{"formula": "YScN2", "sg": "P3m1", "xc": "PET-MAD-S 1.6 (machine-learned potential)", "bulk modulus [GPa]": 164}